We ran HSE06 on r2SCAN geometries on an O atom (bonded to 2 In, 1 Ga and 1 Zn; 3.33 Å from the defect) at interstitial H (charge -1; as H on metal; nearest metals Ga at 1.7 Å, Zn at 1.7 Å, Zn at 2.8 Å, Ga at 3.1 Å and Zn at 3.2 Å) in InGaZnO4 (amorphous) (remark: such values missed their lab check; a learned potential made the glass; usually not the lowest form at this charge) and found that its ¹⁷O quadrupole coupling constant (C_Q) is 2.46 MHz.